Calculated properties

When CaYScO₄ (Imma, No. 74) is calculated with GGA-PBE, the magnetic moment per atom is 0.00 μB/atom. When SrNi₃O₆ (R3, No. 146) is calculated with r²SCAN+rVV10, the magnetic moment per atom is 0.00 μB/atom. We ran r²SCAN+rVV10 on MnRhBi₂ (P-3m1, No. 164) (remark: the magnetic order is undecided) and found that its magnetic moment per atom is 0.00 μB/atom. We ran r²SCAN on CeCo2Ni2Al (Cmmm) (remark: the magnetic order is undecided) and found that its magnetic moment per atom is 0.00 μB/atom. We ran r²SCAN on VWB₄ (P6/mmm, No. 191) and found that its magnetic moment per atom is 0.00 μB/atom. When BaRu₂Sn₂ (Fddd, No. 70) is calculated with r²SCAN, the magnetic moment per atom is 0.00 μB/atom. When Ba₂MgMoO₆ (P-3m1, No. 164) is calculated with r²SCAN, the magnetic moment per atom is 0.00 μB/atom. When (CNCl)(CCl₄) (P2₁/m, No. 11) is calculated with r²SCAN+rVV10, the magnetic moment per atom is 0.00 μB/atom. We ran r²SCAN on CuMnF6 (I4/mmm) and found that its magnetic moment per atom is 0.00 μB/atom. We ran r²SCAN on ZrMn₂Co₂P₂ (Pnnm, No. 58) (remark: the magnetic order is undecided) and found that its magnetic moment per atom is 1.14 μB/atom. When GeH₂As₂O₈·H₂O (P1, No. 1) is calculated with r²SCAN+rVV10, the magnetic moment per atom is 0.00 μB/atom. When ThFe₃Al₂ (P6/mmm, No. 191) is calculated with r²SCAN, the magnetic moment per atom is 0.00 μB/atom. When Sc₂Ni₂Be₁₅ (R-3m, No. 166) is calculated with r²SCAN, the magnetic moment per atom is 0.00 μB/atom. When Sb₆O₁₃ (Cm, No. 8) is calculated with r²SCAN+D3, the magnetic moment per atom is 0.00 μB/atom. We ran r²SCAN+U+rVV10 on AgMnSbBr6 (Pnn2) and found that its magnetic moment per atom is 0.00 μB/atom. We ran GGA-PBE on Ti₅CuSb₂ (I4/mcm, No. 140) and found that its magnetic moment per atom is 0.00 μB/atom.